Mo (space group Im-3m), ordered alloy with Fe on 1 of 16 Mo sites, neutral Mo15Fe cell of symmetry Pm-3m, in tension along [100], other stresses relaxed by r2SCAN → transverse strain (perpendicular to the load and to [010], at 12.5% tensile strain) -3.4 %, transverse strain (perpendicular to the load and to [010], at 13.8% tensile strain) -3.9 %, transverse strain (perpendicular to the load and to [010], at 15% tensile strain) -4.5 %
ZnS (space group P63mc), wurtzite structure, in tension along [2-1-10], other stresses relaxed by r2SCAN → transverse strain (along [0001], at 30% tensile strain) -7.2 %, transverse strain (along [0001], at 32.5% tensile strain) -7.3 %
CoFe (space group Pm-3m), under [110] uniaxial tensile stress by PBEsol → transverse strain (along [001], at 1% tensile strain) -0.6 %, transverse strain (along [001], at 2.5% tensile strain) -1.5 %, transverse strain (along [001], at 5% tensile strain) -2.8 %, transverse strain (along [001], at 7.5% tensile strain) -3.9 %, transverse strain (along [001], at 10% tensile strain) -4.8 %, transverse strain (along [001], at 12.5% tensile strain) -5.5 %
AlAs (space group F-43m), compressed along the [100] axis, cell otherwise free to relax by r2SCAN → transverse strain (along [010], at 0.8% compressive strain) 0.3 %, transverse strain (along [010], at 2% compressive strain) 0.7 %, transverse strain (along [010], at 4% compressive strain) 1.4 %, transverse strain (along [010], at 6% compressive strain) 2.1 %, transverse strain (along [010], at 8% compressive strain) 2.9 %, transverse strain (along [010], at 10% compressive strain) 3.7 %
P (space group Cmce), A17 type, a < c < b, [001] tensile loading with all other stress components relaxed by r²SCAN+rVV10 → transverse strain (perpendicular to the load and to [100], at 15% tensile strain) 0.3 %, transverse strain (perpendicular to the load and to [100], at 17.5% tensile strain) -0.1 %, transverse strain (perpendicular to the load and to [100], at 20% tensile strain) -0.7 %, transverse strain (perpendicular to the load and to [100], at 22.5% tensile strain) -1.7 %, transverse strain (perpendicular to the load and to [100], at 25% tensile strain) -2.9 %, transverse strain (perpendicular to the load and to [100], at 27.5% tensile strain) -5.1 %
MgAl2O4 (space group Fd-3m), spinel, [100] tension, all other stress components relaxed by r2SCAN → transverse strain (perpendicular to the load and to [010], at 1% tensile strain) -0.4 %, transverse strain (perpendicular to the load and to [010], at 2.5% tensile strain) -0.9 %, transverse strain (perpendicular to the load and to [010], at 5% tensile strain) -1.7 %, transverse strain (perpendicular to the load and to [010], at 7.5% tensile strain) -2.4 %, transverse strain (perpendicular to the load and to [010], at 10% tensile strain) -3.0 %, transverse strain (perpendicular to the load and to [010], at 12.5% tensile strain) -3.6 %
RhAl (space group Pm-3m), under [110] uniaxial tensile stress by r2SCAN (remark: past the first instability in r2SCAN) → transverse strain (perpendicular to the load and to [001], at 25% tensile strain) -4.9 %, transverse strain (perpendicular to the load and to [001], at 27.5% tensile strain) -5.4 %, transverse strain (perpendicular to the load and to [001], at 30% tensile strain) -6.0 %
NiGe (space group Pnma), MnP-type phase, cell edges b < a < c, stretched along [100] with zero transverse and shear stresses by r2SCAN → transverse strain (along [010], at 26.2% tensile strain) -17.3 %, transverse strain (along [010], at 27.5% tensile strain) -17.7 %
Ru (space group Fm-3m), compressed along the [111] axis, cell otherwise free to relax by r2SCAN (remark: past the first instability in r2SCAN) → transverse strain (along [1-10], at 6% compressive strain) 1.4 %, transverse strain (along [1-10], at 8% compressive strain) 2.1 %, transverse strain (along [1-10], at 10% compressive strain) 3.0 %, transverse strain (along [1-10], at 12% compressive strain) 4.0 %, transverse strain (along [1-10], at 14% compressive strain) 5.5 %, transverse strain (along [1-10], at 15% compressive strain) 6.5 %
Ni3Al (space group Pm-3m), L12, pulled along [111], free to relax laterally and in shear by PBEsol (remark: past the first instability in PBEsol) → transverse strain (along [1-10], at 12.5% tensile strain) -1.8 %, transverse strain (along [1-10], at 15% tensile strain) -2.0 %, transverse strain (along [1-10], at 17.5% tensile strain) -2.3 %, transverse strain (along [1-10], at 20% tensile strain) -2.5 %, transverse strain (along [1-10], at 22.5% tensile strain) -2.6 %, transverse strain (along [1-10], at 25% tensile strain) -2.7 %
CdTe (space group F-43m), in compression along [100], other stresses relaxed by r2SCAN → transverse strain (perpendicular to the load and to [010], at 0.8% compressive strain) 0.3 %, transverse strain (perpendicular to the load and to [010], at 2% compressive strain) 0.8 %, transverse strain (perpendicular to the load and to [010], at 4% compressive strain) 1.7 %, transverse strain (perpendicular to the load and to [010], at 6% compressive strain) 2.5 %, transverse strain (perpendicular to the load and to [010], at 8% compressive strain) 3.4 %, transverse strain (perpendicular to the load and to [010], at 10% compressive strain) 4.2 %
RuSi (space group Pm-3m), under [211] uniaxial tensile stress by r2SCAN (remark: past the first instability in r2SCAN) → transverse strain (along [01-1], at 22.5% tensile strain) -6.3 %, transverse strain (along [01-1], at 25% tensile strain) -7.1 %, transverse strain (along [01-1], at 27.5% tensile strain) -7.8 %